DFT results

With hybrid DFT (HSE06), we obtain for S on O's site next to S on O's site in wurtzite ZnO (space group P63mc) (in its lowest form at each charge) (remark: the pair may not be bound; not checked against measurements) a hydrostatic strain-induced shift in formation energy for charge state q = 0 at ΔV/V = -1.5% of 339 meV, a hydrostatic strain-induced shift in formation energy for charge state q = 0 at ΔV/V = +1.5% of -330 meV, a change in defect formation energy at -2% biaxial strain in the (001) plane for charge state 0 of 438 meV, a change in defect formation energy at +2% biaxial strain in the (001) plane for charge state 0 of -445 meV, a change in defect formation energy at -1% strain under uniaxial stress along [100] for charge state 0, most favorable orientation of 60 meV and a change in defect formation energy at +1% strain under uniaxial stress along [100] for charge state 0, most favorable orientation of -63 meV.

Calculations on an O atom (bonded to 2 In and 1 Ga; 3.18 Å from the defect) at an O vacancy with one H 2.0 Å away (charge -1; as H on metal; the missing O was bonded to 1 In and 2 Ga; the metals nearest to the vacant site are In at 1.5 Å, Ga at 2.0 Å, Ga at 2.6 Å, Zn at 3.3 Å and Ga at 3.4 Å) in amorphous indium gallium zinc oxide with an atomic ratio of In:Ga:Zn = 2:3:1 with HSE06 on r2SCAN geometries (remark: such values missed their lab check; a learned potential made the glass; it may ionize in a larger cell; metals trap two of the electrons, and in HSE06 such forms are almost never as stable as charge +1) yield a ¹⁷O QCC (C_Q) of 5.60 MHz.

With RPBE on r2SCAN geometries, we obtain for vacancy-assisted Be migration in TiB$_{2}$ (titanium diboride) (space group P6/mmm) (substituting for Ti, as a complex with a vacant Ti site) (remark: not checked against measurements; activation energies built on it missed their lab check) an in-plane migration barrier, (001) plane of 4.53 eV, an upper-bound activation energy for migration in three dimensions of 8.24 eV and a highest saddle-point energy for solute jumps, relative to the most stable solute–vacancy pair of 4.53 eV.

With DFT (PBEsol), we obtain for Co (cobalt metal) (space group P6$_{3}$/mmc) (relaxed [0001] tensile loading at a fixed hydrostatic pressure of 4 GPa, with the pressurized crystal as the stress and strain reference) (remark: past the first instability in PBEsol) a net magnetic moment M per 2-atom cell at tensile strain ε = 12.5% of 3.31 μ_B, a net magnetic moment M per 2-atom cell at tensile strain ε = 15% of 3.35 μ_B, a net magnetic moment M per 2-atom cell at tensile strain ε = 17.5% of 3.38 μ_B, a net magnetic moment M per 2-atom cell at tensile strain ε = 20% of 3.41 μ_B, a net magnetic moment M per 2-atom cell at tensile strain ε = 22.5% of 3.43 μ_B and a net magnetic moment M per 2-atom cell at tensile strain ε = 25% of 3.46 μ_B.